Simulation summary

| crystal | symmetry | theory | ΔE_f [eV atom⁻¹] |
|---|---|---|---|
| C3ClSTa4 | R3m, No. 160 | r²SCAN | -0.88 |
| SiTeZr | P4/nmm, No. 129 | r²SCAN+rVV10 | -0.92 |